Calculated properties

M06-SX predicts that MgGa$_4$As$_4$Se (R3m) (at the lattice parameters of MgAl$_4$As$_4$Se) has a calculated minimum direct band gap of 1.311 eV.